Calculated properties

Ru(0001) at a terrace loading of 4.0 Cl/nm², etch step *RuCl + *Cl → RuCl2(g) (the Ru is an adatom, and takes Cl from the terrace), 1.01 nm^2 surface supercell by r2SCAN+rVV10 → Ru-Cl distance at the transition state (a bond that the reaction forms) 2.41 Å, Ru-Cl distance at the transition state (a bond that the reaction breaks, shorter of two) 3.07 Å, Ru-Cl distance at the transition state (a bond that the reaction breaks, longer of two) 3.13 Å, lower bound on the transition state's imaginary frequency 53 cm-1
the reaction CH2NH* → CHNH* + H* on Al/Ir-terminated IrAl(110) by harmonic transition-state theory on rev-vdW-DF2 (remark: this method missed its lab check on barriers) → log10 of the forward rate constant in s⁻¹ (200 °C) 8.6, log10 of the forward rate constant in s⁻¹ (300 °C) 9.4, log10 of the forward rate constant in s⁻¹ (400 °C) 10.0, log10 of the backward rate constant in s⁻¹ (300 °C, per site at unit coverages) 4.8, log10 of the reaction probability per collision from the gas (300 °C) 0.0
added oxygen atom in amorphous Ta50C25N25, ensemble average over cells, no zero-point contribution by r2SCAN meta-GGA (remark: not checked against measurements; a most stable site has a host atom moved to another place, and a lower one may have been missed; a learned potential made the glass) → solution energy at the most stable site (per atom, from triplet O2 gas) -3.89 eV
B-Ta2O5, tantalum-site rhodium (Rh_Ta) by r2SCAN meta-GGA → distance from the Rh atom to its nearest neighbour, O (charge 0) 1.79 Å, displacement of the Rh atom from the lattice site (charge 0) 0.14 Å, distance from the Rh atom to its nearest neighbour, O (charge -1) 1.89 Å, displacement of the Rh atom from the lattice site (charge -1) 0.17 Å, distance from the Rh atom to its nearest neighbour, O (charge -2) 1.95 Å, displacement of the Rh atom from the lattice site (charge -2) 0.18 Å
InGaZnO4 in the amorphous phase, O atom (bonded to 1 In and 2 Ga; 2.69 Å from the defect) at an O vacancy holding two H (charge +2; as one H on metal and a hydroxyl; the missing O was bonded to 3 In and 1 Zn; nearest metals Zn at 1.7 Å, In at 2.2 Å, In at 2.3 Å, In at 2.5 Å and Zn at 3.0 Å) by r2SCAN meta-GGA (remark: not checked against measurements; a learned potential made the glass; without the cell's charged background, about 0.2 eV higher per unit of positive charge; with the core hole its sign may differ) → initial-state O 1s binding-energy shift (relative to its element's mean in the defect-free film) -0.30 eV, initial-state O 1s binding-energy shift (relative to the same atom without the defect) 0.18 eV
bare W(100) slab, one impact of a neutral 25 eV He atom, incident along the normal, on a line that passes 1.41 Å from W at the top and 1.74 Å from W at the top, slab at 0 K, at the moment of the greatest force on the projectile by r2SCAN meta-GGA (remark: not checked against measurements; one trajectory, not a mean) → potential energy (relative to the slab at rest and the projectile far away) 20.17 eV
gaseous GeCl(NH2)3⁻, doublet, anion of: triaminochlorogermane by ωB97X-D3(BJ) → lowest Hirshfeld spin population on one amido ligand 0.05, highest Hirshfeld spin population on one amido ligand 0.17
gas-phase reaction MgCpPh → MgCp + Ph by a collision-limit estimate on r2SCAN-D4//PBE0-D3(BJ) (remark: not checked against measurements) → log10 of an upper bound on the high-pressure rate constant in s⁻¹ (200 °C) -13.1, log10 of an upper bound on the high-pressure rate constant in s⁻¹ (300 °C) -7.7, log10 of an upper bound on the high-pressure rate constant in s⁻¹ (400 °C) -3.9
oxygen interstitial in an amorphous HfO2 capacitor stack with TaN(001) electrodes and 4.8 additional O atoms per nm², N = 8.0×10¹³ cm⁻², 1.9 Å from the electrode's outermost plane at interface 2 by LAK (remark: one site in one model; includes a wider rearrangement of the stack; only its sign was checked against measurements) → shift of the electron barrier (positive if the effective work function rises) 0.14 eV
C (#227), boron-vacancy complex (B_C–v_C), charge -1, spin 1, about C3v symmetry, nucleus: C with 4 C at 1.50 to 1.55 Å, 1.5 Å from the atom with the most spin, mean of 6 alike by r2SCAN on HSE06 geometries (remark: in a test radical the isotropic part was over 25% off the all-electron value) → isotropic ¹³C hyperfine coupling a -7.19 MHz, axial ¹³C hyperfine coupling b (A∥ = a + 2b) 1.08 MHz
SiF3CH3/Mo(110) by rev-vdW-DF2 → C-H bond length within the adsorbate 1.10 Å, C-Si bond length within the adsorbate 1.83 Å, longest Si-F bond length within the adsorbate 1.60 Å
In-Ga-Zn oxide (amorphous, 2:1:2 metal atomic ratio), Ga atom (bonded to 4 O; 3.91 Å from the defect) at an O vacancy holding one H (charge +1; as H on metal; the missing O was bonded to 2 In and 2 Zn; nearest metals In at 2.1 Å, In at 2.3 Å, Zn at 2.5 Å, Zn at 3.1 Å and In at 3.7 Å) by r2SCAN meta-GGA (remark: not checked against measurements; a learned potential made the glass; without the cell's charged background, about 0.2 eV higher per unit of positive charge; with the core hole its sign may differ) → initial-state Ga 1s binding-energy shift (relative to its element's mean in the defect-free film) -0.16 eV, initial-state Ga 1s binding-energy shift (relative to the same atom without the defect) 0.07 eV
interstitial H near the interface of HfO2 on In-terminated InP(001), 0.1 Å into the amorphous HfO2 from interface 2, the lower cation-terminated (001) face of InP against HfO2, bonded to 1 O at charge +1, bonded to 1 O at charge -1 by HSE06 hybrid DFT (remark: one site in one model; a metastable level; includes a wider rearrangement of the stack; the H stays a proton, with its electrons on the stack's own atoms; this method missed its lab check; includes rebonding) → vertical level above valence band of InP (charge -1 to 0) 0.31 eV, relaxation energy after the vertical transition (charge -1 to 0) 0.79 eV, mass-weighted displacement ΔQ between the charge states (0/-1) 25.6 amu^½ Å
gaseous TiCl3I⁻, doublet, anion of: trichloroiodotitanium by ωB97X-D3(BJ) → zero-point energy 0.115 eV, lowest harmonic wavenumber 40 cm-1, highest harmonic wavenumber 434 cm-1
ordered inverse spinel Zn2SnO4 (#91), zinc-site antimony (Sb_Zn), at the 4c position, 4 × O at ⟨d⟩ = 1.99 Å by HSE06 hybrid DFT (remark: the host's gap may be too narrow) → transition level above valence band (+3/+1) 1.84 eV, transition level below conduction band (+3/+1) 1.49 eV
SiBr3CH3 surface species on an MoSi2(112) slab (tetragonal, Si-terminated) by rev-vdW-DF2 → C-H bond length within the adsorbate 1.10 Å, C-Si bond length within the adsorbate 1.85 Å, longest Si-Br bond length within the adsorbate 2.25 Å